DFT results

Task: estimate the RPBE result for Co substituting for Al at the coincidence interface of RhAl(110) with O-terminated α-quartz SiO2(0001) (one solute atom per 1.25 nm², matched at 10:6 surface cells, rotated by 0°, SiO2 strained by 0.9% and -1.1%) (remark: not checked against measurements; an idealized interface, with no sites tried inside the SiO2; the partner has distorted).
Answer: energy change on moving the solute from a substitutional site in bulk RhAl to the most stable segregation site 0.47 eV

Task: estimate the r²SCAN result for the Σ5 (310)[001] symmetric tilt coincidence-site-lattice boundary in CsCl-type RhAl with Nb occupying the Al site (substitutional at the most compressed Al site, one solute per 0.84 nm²) (remark: not checked against measurements).
Answer: solute segregation energy, referenced to a substitutional site in bulk RhAl (negative values favour segregation) -0.75 eV